Compound	Case	Theory	Remark	Result
hydroxylated α-Al2O3(0001) with 15.3 bridging OH per nm²	reaction O-H* + Pt(MeCp)Me3 → O-Pt(MeCp)Me2* + CH4 (first ligand exchange), computational cell spanning 1.37 nm^2	HSE06-D3(BJ)//r2SCAN+rVV10	not checked against measurements	adsorption energy before reaction (negative if bound) -0.89 eV; reaction energy (from the separated reactants to the separated products) -0.43 eV; reaction energy (from the separated reactants to the separated products, at the best site found) -1.03 eV; reaction energy (from the separated reactants to the adsorbed products, before desorption) -0.65 eV; desorption energy of the gaseous product 0.23 eV
H-terminated Si(100)-(2×1) with one H per dimer atom	reaction Si-H* + VO(OiPr)3 → Si-VO(OiPr)2* + iPrOH (ligand exchange on a hydrogen-ended surface), 1.18 nm² simulation cell	rev-vdW-DF2//r2SCAN+rVV10	not checked against measurements	adsorption energy before reaction (negative if bound) -0.69 eV; reaction energy (from the separated reactants to the separated products) 0.56 eV; reaction energy (from the separated reactants to the separated products, at the best site found) 0.41 eV; reaction energy (from the separated reactants to the adsorbed products, before desorption) 0.36 eV; desorption energy of the gaseous product 0.20 eV
β-Si3N4(0001) with 6.0 OH and 6.0 NH per nm²	etch step (*N)2(*NH)SiF + HF(g) → (*N)(*NH)SiF2 + *NH (HF breaking the Si-N back bond (to *N)), 1.50 nm² cell	HSE06-D3(BJ)//r2SCAN+rVV10 with a ωB97M-V cluster correction	not checked against measurements; the surface is metastable, as it has a lower form	adsorption energy before reaction (negative if bound) -0.54 eV
clean GaP(001)-2×4 with mixed dimers	reaction AsH2C(CH3)3(g) → AsHC(CH3)3* + H* (dissociative adsorption; AsHC(CH3)3 goes to the Ga atom and H to the P atom) at the two atoms of one dimer (bare Ga and bare P), 2.36 nm² cell	HSE06-D3(BJ)//r2SCAN+rVV10	not checked against measurements	adsorption energy before reaction (negative if bound) -1.03 eV; reaction energy (from the separated reactants to the product) -1.28 eV
H-terminated Ge(110) (one H per surface Ge atom)	etch step (*Ge)(*GeH)2Ge(OCH3) + HF(g) → (*Ge)(*GeH)GeF(OCH3) + *GeH2 (HF breaking the Ge-Ge chain bond), lateral cell size: 1.36 nm²	HSE06-D3(BJ)//r2SCAN+rVV10	not checked against measurements	adsorption energy before reaction (negative if bound) -0.46 eV; reaction energy (from the separated reactants to the product) 0.71 eV; reaction energy (from the separated reactants to the product, at the best site found) 0.67 eV
amorphous SiO2 with 4.1 F per nm²	etch step (*O)3SiF + CH3F(g) → (*O)2SiF2 + *OCH3 (CH3F breaking the Si-O back bond), at the Si that starts bonded to F at 1.56, O at 1.61, O at 1.62 and O at 1.64 Å, whose 1.61 Å bond breaks, 1.45 nm² cell	HSE06-D3(BJ)//r2SCAN+rVV10	not checked against measurements; one patch of a glass that a learned potential made; one site of one small amorphous model; the surface is metastable, as it has a lower form	adsorption energy before reaction (negative if bound) -0.31 eV; reaction energy (from the separated reactants to the product, at the best site found) -1.36 eV
bare AlN(10-10)	etch step *Al + *NH2 + HF(g) → *Al-F + NH3(g) (HF turning NH2 into NH3; once the site has reacted with 2 HF), 0.93 nm² cell	RPBE//r2SCAN+rVV10	not checked against measurements	adsorption energy before reaction (negative if bound) -0.75 eV; reaction energy (from the separated reactants to the separated products) -0.95 eV
clean rutile SnO2(110) surface	ligand transfer O* + BBr3 → O-BBr2* + Br*, which hands Br to a top Sn atom (originally bonded to 5 O), in-plane supercell area: 1.29 nm2	r2SCAN+rVV10	not checked against measurements; sensitive to the slab's thickness	adsorption energy before reaction (negative if bound) -1.19 eV; reaction energy (from the separated reactants to the product) -3.37 eV
otherwise clean (10-10)-oriented GaN surface	reaction GeH4(g) + NH2* → NH(GeH3)* + H2(g) (exchange with a surface group; the two bonds swap partners) at a surface Ga atom, H bonded to a neighbouring N, A = 1.32 nm² per cell	ωB97M-V//r2SCAN+rVV10	not checked against measurements	adsorption energy before reaction (negative if bound) -0.51 eV; reaction energy (from the separated reactants to the separated products) -0.16 eV; reaction energy (from the separated reactants to the adsorbed products, before desorption) -0.36 eV; desorption energy of the gaseous product 0.19 eV
2×1-reconstructed Ge(001), otherwise H-terminated	reaction B2H6(g) → BH3* + BH3(g) (dissociative adsorption; one BH3 stays on the Ga atom) at the two atoms of one dimer (bare Ge and bare Ga), 2.56 nm² simulation cell	r2SCAN+rVV10	not checked against measurements	adsorption energy before reaction (negative if bound) -0.36 eV; reaction energy (from the separated reactants to the separated products) 0.63 eV
clean rutile TiO2(110) surface	etch step NF3(g) → 2 F (each on 1 Ti) + NF (on 1 O), with the surface's Ti-O parted (NF3 breaking its N-F bond), in-plane supercell area: 1.15 nm2	rev-vdW-DF2//r2SCAN+rVV10	not checked against measurements; sensitive to the slab's thickness	adsorption energy before reaction (negative if bound) -0.33 eV; reaction energy (from the separated reactants to the product) -3.64 eV
hydroxylated wurtzite ZnO(0001) with 5.6 bridging OH/nm²	reaction O-H* + In(acac)3 → O-In(acac)2* + Hacac (first ligand exchange), 1.08 nm² simulation cell	RPBE//r2SCAN+rVV10	not checked against measurements; a bond of the adsorbed molecule has already changed; the polar slab has an unscreened field	adsorption energy before reaction (negative if bound) 0.85 eV
surface-chlorinated monoclinic HfO2(-111) (Cl coverage: 9.2 atoms/nm²)	ligand transfer Cl* + Htfac → tfac* + HCl (tfac = trifluoroacetylacetonate), which hands tfac to a top Hf atom (originally bonded to 4 O and 3 Cl), in-plane supercell area: 1.31 nm2	r2SCAN+rVV10	not checked against measurements; includes the strain of a crowded layer	adsorption energy before reaction (negative if bound) -0.55 eV
β-ZrF4(100) slab with one ZrF4 unit added	ligand transfer F* + Zn(C2H5)2 → C2H5* + ZnF(C2H5), which hands C2H5 to the added Zr atom (originally bonded to 6 F), in-plane supercell area: 1.54 nm2	ωB97M-V//r2SCAN+rVV10	not checked against measurements	adsorption energy before reaction (negative if bound) -0.72 eV; reaction energy (from the separated reactants to the adsorbed products, before desorption) -0.73 eV; reaction energy (from the separated reactants to the separated products, in the surface's lowest form found) 0.82 eV
amorphous InGaZnO4 surface with 6.9 OH groups per square nanometer	reaction OH* + H2S → SH* + H2O (surface group's replacement), computational cell spanning 1.16 nm^2	r2SCAN+rVV10	not checked against measurements; one patch of a glass that a learned potential made	adsorption energy before reaction (negative if bound) -0.65 eV; reaction energy (from the separated reactants to the separated products, at the best site found) -0.51 eV
six-coordinate site of α-AlF3(01-12)	ligand transfer F* + Ga(CH3)3 → CH3* + GaF(CH3)2, which hands CH3 to a top Al atom (originally bonded to 6 F), in-plane supercell area: 1.92 nm2	HSE06-D3(BJ)//r2SCAN+rVV10	not checked against measurements	adsorption energy before reaction (negative if bound) -1.35 eV; reaction energy (from the separated reactants to the separated products) 0.72 eV; reaction energy (from the separated reactants to the adsorbed products, before desorption) -1.48 eV; desorption energy of the gaseous product 2.20 eV
InP (001) (clean, 2x4 mixed-dimer reconstruction)	reaction CCl4(g) → CCl3* + Cl* (dissociative adsorption; CCl3 goes to the P atom and Cl to the In atom) at the two atoms of one dimer (bare In and bare P), 2.77 nm² simulation cell	HSE06-D3(BJ)//r2SCAN+rVV10	not checked against measurements	adsorption energy before reaction (negative if bound) -0.50 eV; reaction energy (from the separated reactants to the product) -2.56 eV
fluorinated (-111) facet of m-ZrO2 carrying 18.0 F per square nanometre	ligand transfer F* + BBr3 → Br* + BFBr2, which hands Br to a top Zr atom (originally bonded to 5 F and 3 O), in-plane supercell area: 1.33 nm2	rev-vdW-DF2//r2SCAN+rVV10	not checked against measurements; the starting site has a lower form; the surface is metastable, as it has a lower form	adsorption energy before reaction (negative if bound) -0.36 eV; reaction energy (from the separated reactants to the separated products) -0.22 eV; reaction energy (from the separated reactants to the adsorbed products, before desorption) 0.15 eV
hydroxylated bixbyite In2O3(111), with 3.4 bridging OH per nm²	reaction O-H* + Ga(NMe2)3 → O-Ga(NMe2)2* + HNMe2 (first ligand exchange), 1.78 nm² cell	rev-vdW-DF2//r2SCAN+rVV10	not checked against measurements; a more strongly bound state lies off this path	adsorption energy before reaction (negative if bound) -2.16 eV
fluorinated β-Ga2O3(010), with 11.6 F per nm²	ligand transfer F* + AlCl(CH3)2 → CH3* + AlFCl(CH3), which hands CH3 to a top Ga atom (originally bonded to 3 F and 2 O; already with 2 CH3 in place of as many F; already 2.8 Å from its original site), 1.37 nm² cell	RPBE//r2SCAN+rVV10	not checked against measurements; the surface is metastable, as it has a lower form	adsorption energy before reaction (negative if bound) -0.05 eV
bare Ta(110)	reaction CoCp(CO)2 → Co(C5H5)(CO)* + CO* (dissociative adsorption), 1.23 nm² cell	rev-vdW-DF2//r2SCAN+rVV10	not checked against measurements	adsorption energy before reaction (negative if bound) -5.79 eV; reaction energy (from the separated reactants to the product) -5.41 eV; reaction energy (from the separated reactants to the product, at the best site found) -5.95 eV
amorphous Si2N2O surface with 1.7 NH2/nm², 3.4 OH/nm² and 3.4 NH/nm²	etch step (*NH)2(*O)SiF + HCl(g) → (*NH)(*O)SiClF + *NH2 (HCl breaking the Si-N back bond), initial-state bond distances at the Si site: 1.59 Å to F, 1.64 Å to O, 1.69 and 1.71 Å to N, with the 1.71 Å bond breaking, surface cell of 1.18 nm²	r2SCAN+rVV10	not checked against measurements; a proton is already shared or passed in the adsorbed state; one patch of a glass that a learned potential made; one site of one small amorphous model; the surface is metastable, as it has a lower form	adsorption energy before reaction (negative if bound) -0.92 eV